{"formula": "C₃MoSi₂", "sg": "P6₃mc, #186", "case": "P dopant on a C site (P_C) (next to 3 Mo and 1 Si), substituted fraction x = 1/24", "xc": "r2SCAN meta-GGA", "substitution energy E_sub [eV]": -0.3}